{"compound": "gaseous SiH2(NiPr2)", "system": "name: (diisopropylamido)dihydridosilicon", "method": "G0W0@ωB97X-D3(BJ)//ωB97X-D3(BJ)", "remark": "not checked against measurements", "binding energy of occupied level 13, counted from the highest, with levels of like energy grouped [eV]": 14.7, "binding energy of occupied level 14, counted from the highest, with levels of like energy grouped [eV]": 15.0, "binding energy of occupied level 15, counted from the highest, with levels of like energy grouped [eV]": 15.5, "binding energy of occupied level 16, counted from the highest, with levels of like energy grouped [eV]": 16.2, "binding energy of occupied level 17, counted from the highest, with levels of like energy grouped [eV]": 17.1, "binding energy of occupied level 18, counted from the highest, with levels of like energy grouped [eV]": 18.9}
{"compound": "gaseous FeF2(CO)2", "system": "name: dicarbonyldifluoroiron", "method": "G0W0@ωB97X-D3(BJ)//ωB97X-D3(BJ)", "remark": "not checked against measurements", "binding energy of occupied level 13, counted from the highest, with levels of like energy grouped [eV]": 16.1, "binding energy of occupied level 14, counted from the highest, with levels of like energy grouped [eV]": 16.6, "binding energy of occupied level 15, counted from the highest, with levels of like energy grouped [eV]": 17.0, "binding energy of occupied level 16, counted from the highest, with levels of like energy grouped [eV]": 17.2, "binding energy of occupied level 17, counted from the highest, with levels of like energy grouped [eV]": 18.1, "binding energy of occupied level 18, counted from the highest, with levels of like energy grouped [eV]": 21.0}
{"compound": "gaseous ZrCl2(NMe2)2", "system": "name: dichlorobis(dimethylamido)zirconium", "method": "G0W0@ωB97X-D3(BJ)//ωB97X-D3(BJ)", "remark": "not checked against measurements", "binding energy of occupied level 13, counted from the highest, with levels of like energy grouped [eV]": 15.9, "binding energy of occupied level 14, counted from the highest, with levels of like energy grouped [eV]": 16.3, "binding energy of occupied level 15, counted from the highest, with levels of like energy grouped [eV]": 20.3, "binding energy of occupied level 16, counted from the highest, with levels of like energy grouped [eV]": 23.3, "binding energy of occupied level 17, counted from the highest, with levels of like energy grouped [eV]": 23.6, "binding energy of occupied level 18, counted from the highest, with levels of like energy grouped [eV]": 27.5}
{"compound": "gaseous AlMe(NHMe)", "system": "name: methyl(methylamido)aluminium", "method": "G0W0@ωB97X-D3(BJ)//ωB97X-D3(BJ)", "remark": "not checked against measurements", "binding energy of occupied level 13, counted from the highest, with levels of like energy grouped [eV]": 26.7}